| Crystal | Case | Functional | Remark | Shortest bond from adsorbate C to surface Zr [angstrom] |
|---|---|---|---|---|
| CO/ZrN(100) adsorption system with a bare substrate | 0.73 intact molecules per nm² | RPBE | the program warned about an electronic state | 2.31 |